Calculated properties

Compound & Symmetry & System & Theory & Remark & Result \\
\hline
Tl$_{2}$Er & Cmmm, #65 & - & DFT-r2SCAN & - & formation energy -0.3 eV per atom \\
Sn$_{2}$BeMgP$_{4}$ & I$\bar{4}$, #82 & - & DFT-r2SCAN & no self-trapped carrier was found & hole self-trapping energy 0.00 eV \\
keatite (silica) & - & Fe substituting for Si (Fe$_{Si}$) & r²SCAN, against HSE06's band edges & - & defect's donor level, below the conduction-band bottom 6.64 eV; defect's acceptor level, above the valence-band top 2.75 eV; defect's deepest level, from the nearer band edge 2.75 eV \\
In31AsO48 & R3 & - & r²SCANh & - & theoretical band gap 1.4 eV \\
Pd$_{2}$BaS$_{4}$ & P2$_{1}$/m, #11 & - & DFT-HSE06 & - & theoretical least direct gap 2.00 eV; theoretical band gap with spin-orbit coupling 1.79 eV \\
MoNbSe$_{4}$ & P$\bar{6}$m2, #187 & - & r²SCAN+rVV10 & - & density 6.51 g/cm³; energy above competing phases 17 meV/atom; cohesive energy 4.79 eV/atom; states at Fermi level 0.12 per eV per atom \\
Bi$_{2}$CoY$_{6}$ & Imm2, #44 & - & r²SCAN+rVV10 & - & net magnetic moment 0.4 μB per atom \\
Bi8NiSi7O28 & P1 & - & DFT-r2SCAN & - & shear modulus 41 GPa; Young's modulus 103 GPa \\
Al$_{2}$Mo & I4/mmm, #139 & - & DFT-r2SCAN & - & formation energy -0.1 eV per atom \\
Ni$_{6}$VGe & P4/mmm, #123 & (113) facet, no spin & DFT-r2SCAN & - & surface energy 2.1 J/m² \\
GaCuOS & P2$_{1}$/c, #14 & (100) facet & DFT-r2SCAN & - & surface energy 0.2 J/m² \\
Sn$_{15}$AlO$_{32}$ & Fmmm, #69 & - & B3LYP & - & volume 12 Å³ per atom \\
La2InO2 & I4/mmm & - & r²SCAN+rVV10 & - & volume 23 Å³ per atom \\
CuHfGe & Pnma, #62 & (010) facet & the study of adsorption in HSE06+D4 (starting from r²SCAN's structures) & - & adsorption energy of O by HSE06+D4 -2.703 eV \\
Zn$_{3}$Ta & Pm$\bar{3}$m, #221 & (221) facet & DFT-r2SCAN & - & work function 4.3 eV \\
Ta3Si2 & P4/mbm & (211) surface & RPBE & - & adsorption energy of H by RPBE -0.84 eV \\
Cd$_{2}$Cu$_{2}$Ba$_{2}$S$_{5}$ & C2/m, #12 & - & DFT-r2SCAN & - & net magnetic moment 0.0 μB per atom \\
InSbSe & Pnma, #62 & - & G₀W₀@r²SCAN (with r²SCAN's spin-orbit coupling added) & - & theoretical least direct gap by G0W0 with spin-orbit coupling 1.53 eV; theoretical excess of the least direct gap over the band gap by G0W0 with spin-orbit coupling 0.16 eV \\
ZrSr$_{4}$N$_{4}$ & P$\bar{1}$, #2 & - & r²SCAN+rVV10 & - & net magnetic moment 0.0 μB per atom \\
AlCu$_{3}$ & P4/nmm, #129 & (001) facet & DFT-r2SCAN & - & work function 4.0 eV \\
BaSeO3 & P21/m & (111) surface & DFT-r2SCAN & - & surface energy 0.4 J/m² \\
Pr2Ni2Sn & Immm & (112) surface & RPBE & - & adsorption energy of N by RPBE -0.36 eV \\
TlMgF3 & Pm-3m & - & DFT-HSE06 & - & formation energy -2.9 eV per atom \\
Au$_{2}$SrO$_{4}$ & I4$_{1}$/a, #88 & - & r²SCAN+rVV10 & - & net magnetic moment 0.0 μB per atom \\